[r2SCAN] Ca2CuIrN2 in Pmmm, 193Ir Mössbauer spectroscopy: quadrupole splitting (Ir) = -9.89 mm/s, field gradient Vzz (Ir) = -64.1 ×10²¹ V/m², field gradient's asymmetry (Ir) = 0.09
[r2SCAN] Cs3Cr2Cl7 in I4/mmm: magnon bandwidth = 156 meV, spin wave stiffness = 89 meV Å², exchange stiffness = 0.84 pJ/m
[r2SCAN] U2IrC2 in I4/mmm: field gradient Vzz (Ir) = -55.1 ×10²¹ V/m², field gradient's asymmetry (Ir) = 0.00, quadrupole coupling size (Ir) = 1087 MHz, highest NQR line (Ir) = 543 MHz, field gradient Vzz (C) = 0.19 ×10²¹ V/m²
[r2SCAN] PbLuAuS3 in Cmcm: field gradient Vzz (Au) = -49.2 ×10²¹ V/m², field gradient's asymmetry (Au) = 0.02, quadrupole coupling size (Au) = 651 MHz, highest NQR line (Au) = 326 MHz
[r2SCAN+rVV10] Hf2Si (101) deposited on NbAs (001) (remark: the work of separation and contact potential missed their lab checks): work of separation = 2.05 J/m², contact potential = -0.96 eV
[r2SCAN] Ba2YPdO6 in Fm-3m: spin wave stiffness = 624 meV Å², exchange stiffness = 1.7 pJ/m
[r2SCAN] Ru2IrGa4 in I4/mmm: quadrupole coupling size (Ir) = 327 MHz, highest NQR line (Ir) = 163 MHz
[r2SCAN] Zr2Co2Au in P4/mbm, 197Au Mössbauer spectrum: quadrupole splitting (Au) = 3.25 mm/s, field gradient Vzz (Au) = 30.7 ×10²¹ V/m², field gradient's asymmetry (Au) = 0.00
[r2SCAN] La2ZrTiIr2 in Ibam, 193Ir Mössbauer spectrum: quadrupole splitting (Ir) = 1.92 mm/s, field gradient Vzz (Ir) = 11.6 ×10²¹ V/m², field gradient's asymmetry (Ir) = 0.69
[r2SCAN+rVV10 shifted to the HSE06 gap] OsBr6F2 in P2_1/c: direct absorption at 589 nm = 18 per μm
[r2SCAN with HSE06 band edges] HoTaO4 (holmium tantalate) in C2/c, W replacing Ta, in the growth that favours it most (remark: further charges may be stable): formation energy with Fermi level at valence band top (charge +1) = -3.54 eV, formation energy with Fermi level at valence band top (charge 0) = 0.45 eV, formation energy with Fermi level at valence band top (charge -1) = 5.16 eV, formation energy with Fermi level at valence band top (charge -2) = 10.66 eV
[r2SCAN] NiAuF6 in C2/c, 197Au Mössbauer spectroscopy: quadrupole splitting (Au) = -2.86 mm/s, field gradient Vzz (Au) = -26.9 ×10²¹ V/m², field gradient's asymmetry (Au) = 0.02
[HSE06] Ag2CdSnSe3S in Cm, N replacing Se, site 4b at 0.12 0.24 0.74: transition level above valence band (0/-1) = 0.31 eV, transition level below conduction band (0/-1) = 0.51 eV
[r2SCAN] NaOsO4 in I4_1/a, 189Os Mössbauer spectroscopy: quadrupole coupling (Os) = -6.89 mm/s, field gradient Vzz (Os) = -9.67 ×10²¹ V/m², field gradient's asymmetry (Os) = 0.00
[r2SCAN+rVV10] In2S3 (indium sulfide) in P6_1: rms displacement at 298 K (In, c) = 0.127 Å, rms displacement at 298 K (In, perpendicular to c) = 0.122 Å, rms displacement at 298 K (S, c) = 0.122 Å, rms displacement at 298 K (S, perpendicular to c) = 0.120 Å
[r2SCAN] filled skutterudite LaOs4P12 in Im-3: field gradient Vzz (Os) = 17.6 ×10²¹ V/m², field gradient's asymmetry (Os) = 0.00, quadrupole coupling size (Os) = 366 MHz, highest NQR line (Os) = 183 MHz
[r2SCAN] Ba2IrPtAl4 in Amm2, 193Ir Mössbauer spectroscopy: quadrupole splitting (Ir) = 4.14 mm/s, field gradient Vzz (Ir) = 26.8 ×10²¹ V/m², field gradient's asymmetry (Ir) = 0.07
[r2SCAN+rVV10 with HSE06 band edges] SrIn2Se4 in Fddd, In on Se's site, site 32h at 0.02 0.25 0.59: unpaired electrons (charge +2) = 1
[r2SCAN+rVV10 with HSE06 band edges] BaIn2Se4 in Fddd, In on Se's site, site 32h at 0.02 0.09 0.75 (remark: further charges may be stable): relaxation energy (electron capture at charge +2) = 0.46 eV
[r2SCAN+SOC] BaAuSb in P63/mmc (remark: The undoped crystal's own electrons and holes change the coefficient by 10 μV/K or more up to 10²⁰ per cm³ at 300 K, up to 10²⁰ at 600 K and up to 10²⁰ at 900 K, and the second set's often at heavier doping and lower temperature too. Those values, of which some even have their sign reversed, hang on the overlap, and on giving electrons and holes the same relaxation time. r2SCAN can close a real gap): undoped Seebeck coefficient with scattering by density of states (300 K) = -6 μV/K, undoped Seebeck coefficient with scattering by density of states (600 K) = -2 μV/K, undoped Seebeck coefficient with scattering by density of states (900 K) = 4 μV/K
[r2SCAN] Mn3Al in I4/mmm: Curie Weiss temperature = -811 K
[r2SCAN+rVV10] La2Sn2O7 (100) deposited on Ba3SiO5 (001): work of separation = 2.18 J/m², shortest distance across = 1.99 Å, interface dipole = 3.44 eV
[r2SCAN] Sr6CaMg2 in C2/m: resistivity times mean free path along worst axis = 48.3 ×10⁻¹⁶ Ω m²
[r2SCAN] TmAu4 in I4/m: field gradient Vzz (Au) = -8.08 ×10²¹ V/m², field gradient's asymmetry (Au) = 0.65, quadrupole coupling size (Au) = 107 MHz, highest NQR line (Au) = 57.0 MHz